Computed values

* dicalcium manganate (Ca2MnO4), film with its surfaces parallel to the (010) planes, ~14 Å thick, indexed on the ordered crystal's axes, outermost Ca replaced by Mg: LDA E_vac − E_VBM 5.92 eV
* gallium diiodide (GaI2) (space group C2), (100) slab, 20.6-Å-thick slab: r2SCAN+rVV10 E_vac − E_VBM 6.60 eV
* HfInAgS3(110) surface (space group Cmcm), 10.5-Å-thick slab: PBEsol E_vac − E_VBM 5.19 eV
* Rb3OI(11-20) surface (space group P63/mmc), 7.7-Å-thick slab: LDA E_vac − E_VBM 2.70 eV
* ordered GaSe0.5S0.5, neutral sulfur antisite on the gallium site (next to 1 Ga, 2 S and 1 Se) in a sheet, 32 atoms per supercell: vdW-DF2 (remark: doubtful) E_vac − E_VBM 6.00 eV
* cadmium telluride (CdTe) (space group Pbca), (010) slab, 13.8-Å-thick slab: r2SCAN E_vac − E_VBM 5.63 eV; vs expt.: CdTe (F-43m): ionisation energy 5.78 eV
* MgS2(001) surface (space group Pa-3), 6.1-Å-thick slab: PBEsol E_vac − E_VBM 5.66 eV
* Cd2MgSe3(11-20) surface (space group P-3m1), 7.9-Å-thick slab: r2SCAN E_vac − E_VBM 5.28 eV
* SnInBr3(10-11) surface (space group R-3), 12.8-Å-thick slab: HSE06 E_vac − E_VBM 5.64 eV
* BiNiLa(110) surface (space group F-43m), 7.0-Å-thick slab: r2SCAN+rVV10 E_vac − E_VBM 3.55 eV
* HgGeSe (space group P3m1), (11-20) surface, 7.9 Å film: PBEsol E_vac − E_VBM 4.71 eV
* lithium monophosphide (LiP) (space group P21/c), (010) slab, 4.9-Å-thick slab: HSE06 E_vac − E_VBM 4.41 eV
* NiCr5S8(100) surface (space group P-1), 10.1-Å-thick slab: HSE06 (remark: not the ground state; doubtful) E_vac − E_VBM 5.49 eV
* yttrium fluoroselenide (YSeF) (space group P63/mmc), (11-20) slab, 9.9-Å-thick slab: vdW-DF2 E_vac − E_VBM 6.79 eV
* Cu2BaTe2(010) surface (space group Pnma), 6.6-Å-thick slab: r2SCAN E_vac − E_VBM 3.82 eV
* AgBS2, (001) film, about 9 Å thick (on the ordered crystal's own axes), with Te for the outermost S: PBEsol E_vac − E_VBM 5.64 eV
* Zn3SeTe2 (space group Cc), (010) surface, 18.8 Å film: HSE06 E_vac − E_VBM 5.80 eV
* ilmenite-type zinc metatitanate(10-11) surface (space group R-3), 12.5-Å-thick slab: HSE06 E_vac − E_VBM 7.75 eV
* CdCaBaPAs(100) surface (space group Cmc21), 8.7-Å-thick slab: SCAN E_vac − E_VBM 3.81 eV
* calcium nitride hydride (Ca2NH) (space group R-3m), (11-20) slab, 14.1-Å-thick slab: HISS E_vac − E_VBM 3.48 eV
* HfBaAs2(11-20) surface (space group P63/mmc), 8.0-Å-thick slab: HSE06 E_vac − E_VBM 3.54 eV
* double perovskite TaAlCa2O6(010) surface, 5.4-Å-thick slab: mTASK E_vac − E_VBM 4.76 eV
* Ca2BiF (space group P21/c), (001) surface, 3.4 Å film: vdW-DF3-opt1 E_vac − E_VBM 3.81 eV
* Bi2SSeI2, Br substituting for I (site 2 of 2) in a sheet, 1 in 12: r2SCAN (remark: doubtful) E_vac − E_VBM 6.39 eV
* LiPoO2Br (space group P21/m), (001) surface, 14.3 Å film: r2SCAN E_vac − E_VBM 6.01 eV
* ferrous sulfate (FeSO4) (space group Pmn21), (100) slab, 8.9-Å-thick slab: PBEsol (remark: not the ground state) E_vac − E_VBM 5.09 eV
* barium thioaluminate (BaAl2S4) (space group I422), (100) slab, 3.8-Å-thick slab: PBEsol+D3(BJ) E_vac − E_VBM 5.70 eV
* InCdAsS(11-20) surface (space group R3m), 12.7-Å-thick slab: HSE06 E_vac − E_VBM 5.72 eV
* ZnAlPS (space group R3m), (11-20) surface, 9.6 Å film: PBEsol E_vac − E_VBM 5.85 eV
* LaAt3 (space group Cmcm), atomically thin sheet, 1 monolayer: rVV10 E_vac − E_VBM 5.57 eV
* Hf3PtS8 (space group P2/m), sheet, 1 layer: rVV10 E_vac − E_VBM 6.38 eV
* ZnCaAs(010) surface (space group C2/m), 6.3-Å-thick slab: r2SCAN E_vac − E_VBM 3.54 eV